At the ωB97M-V/SMD//B3LYP-D4 with no outer waters level, aqueous [Ba(C2H4NO2)(H2O)8]⁺ (capped square antiprismatic, singlet, ligand bound by 1 carboxyl O; ligand, in any protonation state: glycinate) shows a partial charge on Ba from IAO population analysis of 1.82 e, an intrinsic atomic orbital charge on the glycinate ligand of -0.73 e, an average H2O ligand charge (IAO) of -0.01 e and a highest IAO charge on any H atom of 0.422 e.